First-principles data

## ionizing collision of an electron with a free TaOI molecule producing TaO + I⁺ + 2e
r2SCAN-D4//ωB97X-D3(BJ) results
remark: not checked against measurements; includes a large, rough spin-orbit shift; a ground state's spin is unsure
thermochemical threshold energy at 0 K: 13.61 eV

## dissociation of an isolated SbOBr2 molecule into SbBr2 and O⁻ upon capture of a free electron
ωB97M-V//ωB97X-D3(BJ) results
remark: not checked against measurements
thermochemical threshold energy at 0 K: 1.42 eV

## the gas-phase ion-pair formation e⁻ + TiCpBr3 → TiCpBr2⁺ + Br⁻ + e⁻
B2GP-PLYP-D3(BJ)//ωB97X-D3(BJ) results
remark: not checked against measurements
thermochemical threshold energy at 0 K: 7.41 eV

## the gas-phase dissociative ionization e⁻ + InH2(hmds) → InH2 + hmds⁺ (rearranged) + 2 e⁻, hmds: bis(trimethylsilyl)amido
ωB97M-V//ωB97X-D3(BJ) results
remark: not checked against measurements
thermochemical threshold energy at 0 K: 9.09 eV